Calculated properties

According to r2SCAN, Nb3In (space group Cmmm) has a DOS within ~0.2 eV of EF of 0.904 states/eV per atom, a directionally averaged bare plasma frequency of 5.762 eV, a ρ0λ averaged over transport directions of 8.225 10⁻¹⁶ Ω m² and a ΔE (vs. P4/mmm phase) of 74.55 meV per atom.
According to rSCAN, Mg3PtAl3Si2 (space group P-62m) has a DOS within ~0.2 eV of EF of 0.222 states/eV per atom.
According to r2SCAN, WVRu6 (space group P-6m2) has a DOS within ~0.2 eV of EF of 1.252 states/eV per atom.
According to LDA, Ba2CuAu (space group P63/mmc) (uniaxially strained by -1.5% along [1-100]) (remark: doubtful: this method may have relaxed the cell to another structure than the given one) has a DOS within ~0.2 eV of EF of 0.532 states/eV per atom, a strain energy of -2.809 meV per atom and a σ (uniaxial, tension positive) of 0.101 GPa.
According to AM05, TiAgAl2 (space group P4mm) has a DOS within ~0.2 eV of EF of 0.551 states/eV per atom and a mean carrier speed at the Fermi energy of 3.843 10⁵ m/s.
At the LDA level, SrMoF6 (space group C2/m) (+1.5% biaxial strain in the (100) plane) shows a DOS within ~0.2 eV of EF of 0.909 states/eV per atom, a degree of spin polarisation around EF of 100 % and a maximum spin magnetic moment on a single atom of 1.628 Bohr magnetons.
According to PBEsol, WTi2VC4 (space group Pmm2) (on the lattice of WMo2VC4) has a DOS within ~0.2 eV of EF of 0.926 states/eV per atom.
According to vdW-DF-cx, RuW2C2N (space group Amm2) has a DOS within ~0.2 eV of EF of 0.308 states/eV per atom.
According to TASK, B3N2As (space group P3m1) (at 2 GPa) has a DOS within ~0.2 eV of EF of 0.066 states/eV per atom.
According to LDA, Co3PtN (space group Pm-3m) (-1% biaxial strain in the (001) plane) has a DOS within ~0.2 eV of EF of 1.056 states/eV per atom, a degree of spin polarisation around EF of -66.70 % and a maximum spin magnetic moment on a single atom of 1.478 Bohr magnetons.
According to r2SCAN, Ag5Sn (space group R32) (+3.6% equibiaxial strain in (10-10)) has a DOS within ~0.2 eV of EF of 0.249 states/eV per atom, a strain energy of 17.17 meV per atom and a mean in-plane stress (negative in compression) of 4.083 GPa.
According to r2SCAN+SOC, Ta5C2Ge2Sn (space group R3m) has a DOS within ~0.2 eV of EF of 0.618 states/eV per atom.